{"compound": "Au4AsF", "space_group": "#215", "method": "DFT-PBEsol", "remark": "doubtful", "formation energy from the elements [eV per atom]": 0.19}
{"compound": "GaAl2P3", "space_group": "#156", "method": "DFT (LDA)", "calculated Eg (direct) [eV]": 1.923}